Calculated properties

Task: estimate the r2SCAN+rVV10 result for C₈H₆BrNS₂ in P2₁, #4.
Answer: elastic tensor component C11 19.3 GPa, elastic tensor component C12 7.4 GPa, elastic tensor component C13 12.2 GPa, elastic tensor component C22 17.4 GPa, elastic tensor component C23 5.6 GPa and elastic tensor component C33 33.1 GPa

Q: What does r2SCAN give for Rh₂InGe in Pmmn, #59?
A: The elastic tensor component C11 is 181 GPa, the elastic tensor component C12 is 119 GPa, the elastic tensor component C13 is 136 GPa, the elastic tensor component C22 is 271 GPa, the elastic tensor component C23 is 101 GPa and the elastic tensor component C33 is 184 GPa.